Calculated properties

Compound	System	Method	Remark	Result
XeF2 on clean Pd(111)	coverage 0.95 × 10¹⁴ cm⁻², molecular state	r²SCAN+rVV10	at best metastable, as a reacted form is lower in r2SCAN+rVV10	shortest F-Pd bond length between adsorbate and surface 2.14 Å; largest change in Xe–F bond distance upon adsorption 0.211 Å
substitutional zinc (Zn_In) with additional hydrogen near the a-HfO2/a-In2O3 heterointerface	3.1 Å from interface 1 on the amorphous In2O3 side	DFT (r2SCAN)	one site in one model; includes a wider rearrangement of the stack; its depth differs with its charge; not checked against measurements	H dissociation energy to interstitial H 4.9 Å into a-In2O3, EF at mid-gap of a-In2O3 0.34 eV